Crystal  Space group  System  Functional  Remark  Result
gas-phase reaction HfCl3(NCO) → HfCl3 + NCO  -  -  a collision-limit estimate on CCSD(T)//PBE0-D3(BJ)  not checked against measurements  log10 of an upper bound on the high-pressure rate constant in s⁻¹ at 200 °C -38.8; log10 of an upper bound on the high-pressure rate constant in s⁻¹ at 300 °C -28.9; log10 of an upper bound on the high-pressure rate constant in s⁻¹ at 400 °C -21.8
O vacancy with one H inside, in amorphous GaZnO (cation ratio Ga:Zn = 2:1)  -  -  hybrid DFT (HSE06)  a learned potential made the glass; not checked against measurements; the RPA puts such levels lower in energy; some of its traps are shallow in r2SCAN, and may ionise in a larger cell  standard deviation over sites of the Fermi level at which charge states +1 and -1 have equal formation energy 0.27 eV; site-to-site variation (standard deviation) of the +1/-1 level, after any energetically favorable hop at each charge 0.25 eV
Si-substituted Hf<sub>0.5</sub>Zr<sub>0.5</sub>O<sub>2</sub> (monoclinic, P21/c) with a Si cation fraction of 6.25%  -  clamped to the polar phase's (001) plane at -2% biaxial strain, in its own lowest orientation, one quasi-random Hf15Zr15Si2O64 cell  HSE06 on r²SCAN+rVV10 geometries  not checked against measurements; the monoclinic phase is strongly distorted  calculated band gap E<sub>g</sub> (counting any defect levels) 5.72 eV
OH-terminated α-cristobalite SiO<sub>2</sub>(101) (4.9 single silanols/nm²)  -  etch step (*O)2(*S)SiF + HCl(g) → (*O)(*S)SiClF + *OH (HCl breaking the Si-O back bond; S in place of one of the site's O neighbours), 1.63 nm² cell  ωB97M-V//r²SCAN+rVV10 with a CCSD(T) cluster correction  not checked against measurements  ΔE<sub>ads</sub> before reaction (negative if bound) -0.26 eV; energy of the product relative to the separated reactants 0.88 eV
reaction in water of the OH⁻ anion with the silicon nitride model compound Si(NH<sub>2</sub>)<sub>2</sub>F-NHSiH<sub>3</sub> to break the Si–N bond  -  4 further explicit waters, etchant at 1 mol/L, associative path  LC-ωPBE-D3(BJ)/SMD//B3LYP-D4  this method missed its lab check  G<sub>rel</sub> of the reactant complex (RC) at 25 °C, with the infinitely separated reactants set to zero 26.4 kJ mol⁻¹; G<sub>rel</sub> of the 1st TS (forming Si–O bond, 25 °C, zero at separated reactants) 57.4 kJ mol⁻¹; ΔG for forming the first intermediate, an adduct, from the separate reactants at 25 °C -12.2 kJ mol⁻¹; ΔG(separated reactants → TS2) at 25 °C (H transfer) 23.0 kJ mol⁻¹; free energy of intermediate 2 (an adduct) with respect to the isolated reactants at 25 °C 23.1 kJ mol⁻¹; G(product complex) − G(separated reactants) at 25 °C -27.6 kJ mol⁻¹
Zn-Zr co-doped wurtzite GaN with 16.7% Zn and 16.7% Zr on the cation sites  -  (0001) film at 0% biaxial strain, one quasi-random Ga32Zn8Zr8N48 cell  DFT (LDA)  not checked against measurements  electromechanical coupling coefficient k_t² 9.2 %
the reaction 7/2 [AlH(CH3)2]2(g) + 1/3 [CuCl]3(g) → CuAl2(s) + 4 Al(CH3)3(g) + Al(CH3)2Cl(g) + 7/2 H2(g)  -  -  rev-vdW-DF2  this method missed its lab check, putting depositions too far uphill  ΔE<sub>el</sub> for the reaction 0.33 eV; Gibbs free energy of reaction at 200 °C and 1 bar partial pressure of each gas -3.06 eV; Gibbs free energy of reaction at 300 °C and 1 bar partial pressure of each gas -3.70 eV; Gibbs free energy of reaction at 400 °C and 1 bar partial pressure of each gas -4.35 eV
H-transfer step from adsorbed CH<sub>3</sub>CH<sub>2</sub>CH<sub>2</sub>CH<sub>3</sub> to the Rh(111) surface, CH<sub>3</sub>CH<sub>2</sub>CH<sub>2</sub>CH<sub>3</sub>* → CH<sub>3</sub>CH<sub>2</sub>CH<sub>2</sub>CH<sub>2</sub>* + H*  -  -  harmonic transition-state theory on RPBE//rev-vdW-DF2  -  log10 k<sub>b</sub> (s⁻¹ per site, unit coverages) at 300 °C 9.0; common logarithm of the reaction probability per molecule striking the surface from the gas at 300 °C -13.1
monoclinic HfO<sub>2</sub>  -  Co incorporated on the Hf sublattice (Co<sub>Hf</sub>), charge -1, spin 2, about C1 symmetry, nucleus: O with 1 Co at 1.93 Å and 2 Hf at 2.07 to 2.12 Å, 1.93 Å from the atom with the most spin  DD-PBE0 on HSE06 geometries  -  isotropic ¹⁷O HFCC -18.3 MHz; ¹⁷O axial hyperfine parameter b with A∥ = a + 2b 4.05 MHz; ¹⁷O NQCC -2.65 MHz; site spin magnetisation (Voronoi-cell integration) 0.188 electrons
gaseous TaHF4⁺  -  doublet, rearranged, cation of: tetrafluorohydridotantalum  ωB97X-D3(BJ)  -  distance between the tantalum and hydrogen atoms 2.978 Å; smallest Ta–F separation 1.812 Å
monoclinic As<sub>2</sub>Se<sub>3</sub>  P2<sub>1</sub>/c  interstitial Cu atom (Cu<sub>i</sub>), with the pure elements as reservoirs  rev-vdW-DF2 with HSE06 band edges  a lower state may be missing; not checked against measurements  E<sub>form</sub> (E<sub>F</sub> at midgap) 0.22 eV; stable charge state q at midgap E<sub>F</sub> 1 e
CH<sub>2</sub>NC adsorbed on the Mo (111) facet  -  -  rev-vdW-DF2  this method missed its lab check  energy of formation from CH<sub>4</sub>(g), NH<sub>3</sub>(g) and H<sub>2</sub>(g) 1.90 eV
AlN(10-10) with one NH<sub>2</sub> on each surface Al atom and one H on each surface N atom  -  surface N atom (bonded to 2 H and Al, and to Mo of the adsorbate; 0.1 Å above the adsorbate-free surface's top heavy atom) beside the adsorbed product of the step N-H* + MoO2Cl2 → N-MoO2Cl* + HCl, coverage 1.08 per nm²  r²SCAN on r²SCAN+rVV10 geometries  the product may have lower forms  Bader atomic charge q(N) in the electronic ground state -1.52 e; final-state Bader charge of N, including the core-hole charge -1.38 e
MoCl<sub>5</sub> adsorbed on the silicon-terminated (112) face of tetragonal MoSi<sub>2</sub> already covered with 7.3 hydrogen atoms per square nanometer  -  1.24 nm² cell  rev-vdW-DF2  the layer rearranges into a higher form than its reference, and a lower one may exist; it may split as it lands  shortest interfacial Mo–Si bond, adsorbate Mo to surface Si 2.96 Å; shortest adsorbate-surface Mo-Mo bond length 3.31 Å; shortest interfacial Cl–Si bond, adsorbate Cl to surface Si 2.21 Å; longest Mo-Cl bond length in the adsorbate 2.48 Å
Y–Ti co-doped polar o-phase ZrO<sub>2</sub> (Pca2_1) with Y on 6.25% and Ti on 3.12% of cation sites, compensated by vacancies on 1.56% of O sites  -  stress-free, one quasi-random Zr29Y2TiO63 cell, single domain, axis 1 the long one and 3 along the polarization as counted from fluorite  DFT (LDA)  not checked against measurements  stress-form piezoelectric constant (e31) -0.78 C/m²; stress-form piezoelectric constant (e32) -1.50 C/m²; stress-form piezoelectric constant (e15) -0.06 C/m²; stress-form piezoelectric constant (e24) 0.83 C/m²
surface decomposition of PF<sub>2</sub>* to PF* + F* on the Si termination of NiSi<sub>2</sub>(111)  -  -  harmonic transition-state theory on rev-vdW-DF2  this method missed its lab check on barriers  lg(k<sub>fwd</sub>/s⁻¹) at 200 °C 5.3; lg(k<sub>fwd</sub>/s⁻¹) at 300 °C 6.5; lg(k<sub>fwd</sub>/s⁻¹) at 400 °C 7.4; log10 k<sub>b</sub> (s⁻¹ per site, unit coverages) at 300 °C -1.6
a-InGaZnO (In:Ga:Zn = 1:1:2)  -  O atom (bonded to 1 In, 1 Ga and 1 Zn; 2.96 Å from the defect) at an O vacancy holding one H (charge +1; as H on metal; the missing O was bonded to 1 In, 1 Ga and 2 Zn; nearest metals In at 2.0 Å, Zn at 2.3 Å, Zn at 2.4 Å, Ga at 2.7 Å and Zn at 3.5 Å)  DFT (r2SCAN)  such values missed their lab check; a learned potential made the glass; includes a lasting rearrangement of the glass  ¹⁷O quadrupole coupling constant (C_Q) 3.28 MHz; EFG asymmetry parameter η 0.84
amorphous ternary oxide containing indium and zinc in a mole ratio of 1 to 5  -  Zn atom (bonded to 4 O; 2.38 Å from the defect) at an O vacancy holding two H (charge +2; as one H on metal and a hydroxyl; the missing O was bonded to 1 In and 3 Zn; nearest metals Zn at 1.9 Å, Zn at 2.2 Å, In at 2.3 Å, Zn at 2.8 Å and Zn at 3.1 Å)  DFT (r2SCAN)  not checked against measurements; a learned potential made the glass; without the cell's charged background, about 0.2 eV higher per unit of positive charge; with the core hole its sign may differ  Zn 1s binding energy shift without final-state effects, relative to the Zn average in the defect-free film 0.54 eV; Zn 1s binding energy shift in the initial-state approximation, relative to the same atom without the defect 0.24 eV
a-InGaZnO (In:Ga:Zn = 1:2:1)  -  O atom (bonded to 1 In and 2 Ga at 1.84 to 2.13 Å), defect-free, quenched sample 2  DFT (r2SCAN)  such values missed their lab check; a learned potential made the glass  ¹⁷O quadrupole coupling constant (C_Q) 4.36 MHz; EFG asymmetry parameter η 0.29
dissociative electron attachment to gas-phase TiClBr<sub>2</sub> yielding Br⁻ and TiClBr  -  -  CCSD(T)//ωB97X-D3(BJ)  not checked against measurements  thermochemical reaction threshold ΔE(0 K) 0.59 eV
inward migration of carbon at the Co/Si-terminated (110) surface of CoSi<sub>2</sub>  -  1.2 C atoms/nm², from its most stable site up to 2.15 Å deep to that 2.15 to 4.3 Å deep  rev-vdW-DF2 + harmonic transition-state theory  not checked against measurements; a lower route may have been missed  log10 k (k in s⁻¹) at 200 °C -2.2; log10 k (k in s⁻¹) at 300 °C 0.5; log10 k (k in s⁻¹) at 400 °C 2.4
the gas-phase reaction Al(CH3CH(CH3)O)(CH3)2 + cyclo[OSiH2OSiH2OSiH2OSiH2] → Al(OSiH2OSiH2OSiH2OSiH2OCH(CH3)2)(CH3)2  -  second reactant: a molecular model of a siloxane ring of four Si; surface modeled: silica  r²SCAN-D4//ωB97X-D3(BJ)  not checked against measurements; the new group bends back onto the metal, which a surface may not allow; the bond is only partly broken in the product  molar reaction enthalpy Δ<sub>r</sub>H at T = 298 K -107.5 kJ mol⁻¹
hydrogenated amorphous carbon (a-C:H, 36 at.% H, C<sub>96</sub>H<sub>54</sub> cell)  -  one CO2 molecule, at one cell's bottleneck, in a ring of 24 C atoms, centred 2.03 Å from the nearest atom of the undisturbed glass, closest contact O to H 1.91 Å  transition-state theory on r²SCAN+rVV10  not checked against measurements; the glass is a bond-switching model; may hold only below about 10^4 Pa; for the intact gas, which may also react with the glass; uncertain by an order of magnitude or more; a real film may be far more permeable  log10(P in mol/m/s/Pa) for the given cell, dilute-gas regime, 25 °C -31.0
diamond cubic Si  Fd-3m  B on Si's site next to interstitial Si, in its lowest form at each charge  hybrid DFT (HSE06)  -  Ω<sub>rel</sub> for q = +1 with E<sub>F</sub> at the valence-band maximum -3.2 Å³; relaxation volume of the defect with charge +1, electron chemical potential at the CBM -6.1 Å³; dE_f/dε_∥ ((001) biaxial strain, tension positive, charge state +1, E<sub>F</sub> = E<sub>VBM</sub>) 25 meV/%; lowest slope of formation energy vs. tensile strain among defect orientations, uniaxial stress along [110], charge +1, Fermi level at the valence band maximum 2 meV/%; max ∂E<sub>form</sub>/∂ε for [110] uniaxial stress, tension positive, maximum taken over orientations, charge state q = +1, ε<sub>F</sub> = VBM 21 meV/%
clean TiN(100) surface  -  C atom (bonded to 2 H, N and C; one of 2 alike) of intact adsorbed trimethyl(pyrrolidino)silane, coverage 0.86 per nm²  r²SCAN+rVV10  -  minimum C–H bond length 1.09 Å; longest C-H bond distance 1.10 Å; carbon–nitrogen bond length 1.50 Å; r(C-C) 1.53 Å; perpendicular height above the outermost heavy atom of the adsorbate-free substrate 2.9 Å
H-terminated Ge(100)-(2×1) (one H per dimer atom)  -  band of the antisymmetric N-C stretch of CH3 bonded to N (mixed with the skeletal bend at Ge bonded to three Ge and N; rock of CH3 bonded to N; one mode per cell) at the reacting site after the step Ge-H* + SiMe3(NMe2) → Ge-NMe2* + SiHMe3, 1.3 nm² cell  r²SCAN+rVV10  the product may have lower forms  mean bond distance of the stretching bonds 1.453 Å; Cartesian interatomic force constant along the bond 20.1 eV/Å²; relative contribution of the named vibration to the band 54 %
NH3 adsorbed on Ru(0001) precovered with 0.6 cymene per nm²  -  1.59 nm² cell, cymene: p-cymene  optB88-vdW//rev-vdW-DF2  the same calculation in rev-vdW-DF2 missed its lab check on clean surfaces; the clean surface's cell may differ in width  shift in adsorption energy vs. the clean surface (positive if weaker) 0.15 eV
isolated Mn atom adsorbed at the B-type ledge of Cu(111) (triangular microfacet geometry)  -  -  transition-state theory on RPBE with r²SCAN+rVV10's prefactor  the same calculation in r2SCAN+rVV10 missed its lab check on barriers; the prefactor is assumed, and may be tenfold off; only a scale, as the barrier is under 3 kT  exchange rate per path for step descent at 400 °C 1.4e+11 s⁻¹
B-Ta<sub>2</sub>O<sub>5</sub>  -  interstitial Mo atom (Mo<sub>i</sub>)  hybrid DFT (HSE06)  a lower state may be missing; a further charge may be stable; this method missed its lab check  highest stable charge state 6 e; lowest charge state that is stable 0.00 e
regular O atom near the interface of amorphous SiO2 on β-Ga2O3(-201)  -  3.1 Å into the amorphous SiO2 from interface 2, total charge +1, reaction: O-H → H on another O, sought towards the channel's middle  DFT (r2SCAN)  one path at one site in one model; not checked against measurements  forward reaction barrier 0.31 eV; activation energy for the reverse reaction, E<sub>a</sub>,r 0.99 eV; energy difference between final and initial states, E<sub>f</sub> − E<sub>i</sub> -0.68 eV
gaseous Ti(SiMe3)Cl3  -  name: trichloro(trimethylsilyl)titanium  binary-encounter-Bethe (BEB) theory on Hartree-Fock orbitals with an ωB97M-V threshold  not checked against measurements; Hartree-Fock's electronic state may differ from DFT's  electron-impact ionisation rate coefficient for Maxwellian electrons at kT = 2 eV 4.2e-16 m³/s; electron-impact ionisation rate coefficient for Maxwellian electrons at kT = 3 eV 3.8e-15 m³/s; electron-impact ionisation rate coefficient for Maxwellian electrons at kT = 5 eV 2.8e-14 m³/s; electron-impact ionisation rate coefficient for Maxwellian electrons at kT = 10 eV 1.6e-13 m³/s
P42/nmc tetragonal HfO<sub>2</sub>, Gd on 6.25% of cation sites, compensating O vacancies on 1.56% of O sites  -  clamped to the polar phase's (001) plane at -3% biaxial strain, in its own lowest orientation, one quasi-random Hf30Gd2O63 cell  r²SCAN+rVV10  -  effective CN of Gd 7.7; average bond length of Gd 2.320 Å; effective CN of Hf 6.7; average bond length of Hf 2.123 Å; effective CN of O 3.4; average bond length of O 2.133 Å